First-principles data

tetragonal Pt6TiSc (space group P4/mmm)
functional: DFT (r2SCAN)
CIELAB lightness: 83
a*: -5
CIELAB b*: 0.00
metric chroma C*_ab: 5

W2Rh3B5 (space group Imm2)
functional: DFT (r2SCAN)
CIELAB lightness: 79
a*: 1
CIELAB b*: -1
metric chroma C*_ab: 2

tetragonal AgPd3Ti8 (space group P4/mmm)
functional: DFT (r2SCAN)
CIELAB lightness: 82
a*: -1
CIELAB b*: 2
metric chroma C*_ab: 2

La3RuIn3Ge2 (space group P-62m)
functional: DFT (r2SCAN)
CIELAB lightness: 77
a*: -1
CIELAB b*: -3
metric chroma C*_ab: 3